Calculated properties

[MACE-MPA-0 (machine-learned potential)] SnMnLi₂Se₄ in I-4, No. 82, neutral selenium self-interstitial, 32-atom cell, from the pure elements: ΔEf = 1.19 eV
[r2SCAN+rVV10] C₃NH₅Br in P-1, No. 2, two-dimensional crystal, 1 layer (remark: doubtful): me* = 2.26 m0
[AFQMC] MgTe in Fm-3m: energy of cohesion = 2.989 eV per atom [measured: MgTe (phase not stated): cohesive energy 2.86 eV per atom (heats of formation)]
[DFT-HSE06] ordered LiSn₀.₅Ge₀.₅S₂ in Cm, No. 8, neutral germanium-site vacancy, 32-atom cell: average nearest-neighbor outward relaxation at the defect site = 0.116 Å, greatest distance moved by any host atom = 1.169 Å
[DFT-PBEsol] Co₂VTa₃ in Fmm2, No. 42: volume per atom = 14.4 Å3/atom
[rVV10] Pt₃Hf₂S₇Se₃ in Cm, No. 8, two-dimensional crystal, 2 layers: me* = 0.46 m0
[HISS+SOC] HfS3 in P21/m, Ru substituting for Hf, 1 in 8: calculated largest gap near EF = 2.564 eV, calculated energy gap between occupied and unoccupied states = 2.564 eV [measured: undoped HfS3 (ZrSe3 type, P21/m): optical gap 1.95 eV (diffuse reflectance spectroscopy)]
[PET-OMAD-S (machine-learned potential)] Sn₇Co₃ in Im-3m, No. 229, cadmium-on-tin substitution (7-fold site), 1 in 28: ΔE_sub = 0.04 eV
[PET-OMat-S (machine-learned potential)] GaZn₂CaSi in I-4m2, No. 119: volume per atom = 19.0 Å3/atom
[optB88-vdW] (11-20) ordered Ba₀.₅Sr₀.₅PtGa surface in P-3m1, No. 164, 6.5 Å film: density of electronic states g(E) within roughly 0.2 eV on either side of the Fermi level = 0.586 states/eV per atom
[optPBE-vdW] In₂ZnZr₃ in P4/mmm, No. 123, neutral hydrogen in an interstitial position, 24-atom cell: density of electronic states g(E) within roughly 0.4 eV on either side of the Fermi level = 0.700 states/eV per atom
[DFT-PBEsol] AlAg in Pmmn, No. 59, neutral silver-site vacancy, 32-atom cell: density of electronic states g(E) within roughly 0.4 eV on either side of the Fermi level = 0.266 states/eV per atom
[DFT-r2SCAN] GaCoRuZr in F-43m, No. 216: ΔHf = -0.51 eV per atom
[HISS] Ta2SnO6 in C2/m: calculated lowest direct band-gap energy E_dir = 4.327 eV
[PET-OMat-S (machine-learned potential)] fluorite-type CoSi₂: polycrystalline shear modulus in the Voigt-Reuss-Hill approximation = 79.52 GPa, E_VRH = 207.7 GPa, elastic stiffness constant C11 = 253.9 GPa, elastic stiffness constant C12 = 140.2 GPa, elastic stiffness constant C44 = 99.59 GPa, isotropic Poisson ratio (VRH) = 0.306 [measured: Young's modulus 160 GPa, C11 225 GPa (single crystal, 298 K, ultrasonic), C12 138 GPa (single crystal, 298 K, ultrasonic), C44 84 GPa (single crystal, 298 K, ultrasonic)]
[DFT-PBEsol] ordered Cd₀.₂₅Hg₀.₂₅Zn₀.₅Se in Pm, No. 6, neutral selenium-site vacancy (next to 2 Cd, 1 Hg and 1 Zn), 32-atom cell, from the pure elements: ΔEf = 1.44 eV
[EV93] monoclinic NbAlO₄, ruthenium-on-niobium substitution, 1 in 6: total spin magnetic moment of the cell = 3.001 Bohr magnetons, largest atomic spin magnetic moment = 1.834 Bohr magnetons
[DFT-r2SCAN] IrY₄Te₃ in Cmmm, No. 65, neutral yttrium-site vacancy (next to 1 Ir and 5 Te), 32-atom cell: average nearest-neighbor outward relaxation at the defect site = -0.035 Å, greatest distance moved by any host atom = 0.239 Å
[DFT-HSE06] (11-20) TiNa₂TeO₆ surface in R-3, No. 148, 8.1 Å film: electron affinity χ = 4.12 eV
[r2SCAN+rVV10] Ni₇Cr in Fm-3m, No. 225, silver-on-nickel substitution (next to 12 Ni), 1 in 28 (remark: doubtful: it includes the strain energy of another functional's geometry): ΔE_sub = 1.11 eV
[rVV10+SOC] HoSI in Pmmn, No. 59, two-dimensional crystal, 1 layer: largest atomic spin magnetic moment = 3.654 Bohr magnetons, largest absolute orbital contribution to an atom's magnetic moment = 2.277 Bohr magnetons
[r2SCAN+D3(BJ)] InS in C2/m, No. 12: polycrystalline shear modulus in the Voigt-Reuss-Hill approximation = 16.97 GPa, E_VRH = 43.09 GPa
[r2SCAN+rVV10] CuTlS in P4/nmm, No. 129: calculated largest gap near EF = 0.269 eV, calculated energy gap between occupied and unoccupied states = 0.269 eV
[DFT-r2SCAN] (1 1 0) GaZnPdRu surface in F-43m, No. 216, 4.2 Å film: ⟨dNN⟩ = 2.563 Å, extent of the slab's atomic coordinates along the surface normal = 2.493 Å, shortest interatomic contact = 2.528 Å
[DFT-HSE06] CaLa2Pt2PdSn3 in Amm2 (remark: doubtful: it includes the strain energy of another functional's geometry): ΔHf = -1.11 eV per atom
[DFT-HSE06] TaZr₂Hf₃N₆ in P3m1, No. 156, carbon-on-nitrogen substitution (site 5 of 6), 1 in 24 (remark: doubtful: it includes the strain energy of another functional's geometry): ΔE_sub = 0.94 eV
[TM] Pt5Sn in Cmmm, neutral Sn vacancy, 36-atom cell: density of electronic states g(E) within roughly 0.4 eV on either side of the Fermi level = 0.846 states/eV per atom
[MACE-MPA-0 (machine-learned potential)] PrCuSb2 in P4/nmm: volume per atom = 24.6 Å3/atom
[DFT-r2SCAN] Ga₂AgInS₄ in I4/m, No. 87: median photon energy of the optical transitions = 4.426 eV, alloy formation enthalpy from the I4/mcm parent compounds InGaS₂ and AgGaS₂ = 24.39 meV/atom
[r2SCAN+SOC] (1 0 0) K2NiF4-type TiSr₂O₄ surface, 9.7 Å film: calculated lowest direct band-gap energy E_dir = 2.541 eV
[rVV10] Hf2ZrNbS8 in Pm: density of electronic states g(E) within roughly 0.4 eV on either side of the Fermi level = 0.330 states/eV per atom, polycrystalline shear modulus in the Voigt-Reuss-Hill approximation = 26.73 GPa, E_VRH = 65.99 GPa, isotropic Poisson ratio (VRH) = 0.234
[DFT-r2SCAN] Hf2Ta3 in C2/m: ΔHf = 0.12 eV per atom